Calculated properties

r2SCAN run on Sc6Co2Bi (Immm) finished: occupation n_6p per Bi atom = 4.0, barycentre of the filled part of the Bi 6p band referenced to the Fermi energy = -3.60 eV